DFT results

H at the Σ3 (112)[1-10] coherent twin boundary in bcc Mo, boundary loaded with 1.37 solute atoms per nm² by DFT-r2SCAN (remark: this method missed its lab check) → segregation energy at the most stable site, relative to the most stable site in bulk Mo (negative = bound) -0.56 eV